First-principles data

Crystal	Symmetry	Theory	Lattice constant a [Å]	Lattice constant c [Å]
MgAg2SnSe4	I-42m, No. 121	DFT (r2SCAN)	5.940	12.43